First-principles data

r2SCAN+rVV10 shifted to the HSE06 gap run on Mg3(PO4)2·8H2O (C2/m) finished: refractive index n (λ → ∞) = 1.55, high-frequency dielectric constant ε∞ = 2.40, real part of the complex refractive index at 589 nm = 1.56, long-wavelength Δn = 0.028, birefringence at a wavelength of 589 nm = 0.028, Abbe number (νd) = 90 [experimental value: refractive index = 1.52 (bobierrite, at 589 nm, middle principal value)]